Calculated properties

## B diffusion along the Σ3 (110) twist grain boundary in bcc Mo
PBEsol results
remark: the same calculation in r2SCAN missed its lab check
boron interstitial migration energy in the [1-12] direction: 1.63 eV
boron interstitial migration energy in the [1-1-1] direction: 1.92 eV